First-principles data

According to DFT-r2SCAN, the complex formed by B replacing Ga and interstitial N in gallium(III) nitride (GaN) (charge 0, Cs symmetry, local vibrational mode: the highest of 10, an asymmetric N-N-B stretch) has a kinetic energy distribution (KED) fraction for the N atom in the defect of 0.61, a squared amplitude of the normalized mass-weighted eigenvector on one N atom at a distance of 1.36 Å from the defect N of 0.29, a kinetic energy distribution (KED) fraction for the B atom in the defect of 0.10 and a vibration angle of the defect's N atom with respect to the c-axis of 58 degrees. According to DFT-r2SCAN, the complex formed by a P-on-In antisite and the In vacancy in indium(III) phosphide (InP) (charge -1, Cs symmetry, local vibrational mode: the 9th highest of 10 found about its light atoms, mostly of atoms other than the defect's P, in a phonon gap) (remark: further local modes may be missing) has an E_kin(atom)/E_kin(mode) for one P at 2.19 Å from the defect P of 0.57, an E_kin(atom)/E_kin(mode) for one P at 2.28 Å from the defect P of 0.10, a fractional contribution to the mode's kinetic energy from one P neighbor 2.29 Å from the defect P (top contributor of 2 such neighbors) of 0.07, an E_kin(atom)/E_kin(mode) for P at 2.29 Å from the defect P (smaller ratio of 2 such atoms) of 0.05 and a kinetic energy distribution (KED) fraction for the P atom in the defect of 0.05.